Simulation summary

Q: What does r²SCAN-L give for Al2F3 [C2/m] (remark: doubtful: it includes the strain energy of another functional's geometry)?
A: The formation energy is -2.55 eV per atom.

Task: estimate the vdW-DF-cx result for Mg2HfAu2Ga2 [R-3m] (remark: doubtful: it includes the strain energy of another functional's geometry).
Answer: formation energy -0.41 eV per atom

Q: What does hybrid DFT (HSE06) give for ZrTa2SiC4 [P3m1]?
A: The formation energy is -0.06 eV per atom.

Q: What does hybrid DFT (HSE06) give for Pt8SbP2 [C2/m]?
A: The formation energy is -0.41 eV per atom.

Task: estimate the vdW-DF-cx result for BaLuP2O8 [P-3m1].
Answer: formation energy -2.72 eV per atom

Task: estimate the rev-vdW-DF2 result for V2Se5 [Pmmn].
Answer: formation energy -0.31 eV per atom

Task: estimate the DFT (PBEsol) result for Ti2FeCo9 [P4/mmm].
Answer: formation energy -0.17 eV per atom

Q: What does optB86b-vdW give for Ca2Zn4AlSi3 [C222] (remark: doubtful: it includes the strain energy of another functional's geometry)?
A: The formation energy is -0.24 eV per atom.

Q: What does DFT (PBEsol) give for layered hexagonal MgMoN2?
A: The formation energy is -1.08 eV per atom.

Q: What does DFT (r2SCAN) give for chalcopyrite silver aluminum selenide?
A: The formation energy is -0.74 eV per atom.

Q: What does DFT (PBEsol) give for Ga2B2NAs3 [Amm2]?
A: The formation energy is 0.16 eV per atom.

Task: estimate the DFT (PBEsol) result for Ti2Fe2RhPdAl2 [P-4m2].
Answer: formation energy -0.69 eV per atom

Q: What does PET-OMat-S (machine-learned potential) give for SrMgLiSi2 [P4_2/mmc]?
A: The formation energy is -0.35 eV per atom.

Task: estimate the r²SCAN+D3(BJ) result for ordered Al0.5Ga0.5Se [Cm].
Answer: formation energy -0.76 eV per atom

Q: What does DFT (PBEsol) give for Sc3Au2Zn [P4/mmm]?
A: The formation energy is -0.68 eV per atom.

Q: What does DFT (PBEsol) give for TaNbAgCo3 [R3m]?
A: The formation energy is 0.12 eV per atom.

Q: What does DFT (r2SCAN) give for Cu2CdGeTe4 [I-42m]?
A: The formation energy is -0.23 eV per atom.

Q: What does DFT (PBEsol) give for Cr7Ge [Pm-3]?
A: The formation energy is -0.01 eV per atom.

Q: What does PET-OMat-S (machine-learned potential) give for Mn3Co [P6_3/mmc]?
A: The formation energy is -0.08 eV per atom.

Task: estimate the AM05 result for TiMnCo4 [F-43m] (remark: doubtful: it includes the strain energy of another functional's geometry).
Answer: formation energy -0.16 eV per atom

Q: What does MACE-MPA-0 (machine-learned potential) give for TaWMo4RhIr [Pmm2]?
A: The formation energy is -0.11 eV per atom.

Task: estimate the LAK result for ordered Ga0.5Al0.5Te [I4/mcm].
Answer: formation energy -0.30 eV per atom

Task: estimate the DFT (r2SCAN) result for CaZn [Pm-3m].
Answer: formation energy -0.22 eV per atom

Q: What does DFT (r2SCAN) give for PbSn2ZnTe4 [P4mm]?
A: The formation energy is -0.26 eV per atom.